Crystal	Space group	Method	Calculated smallest valence-to-conduction band separation at the same k-point [eV]
CaMg<sub>3</sub>Ni<sub>2</sub>H<sub>8</sub>	P-1	DFT-r2SCAN	1.57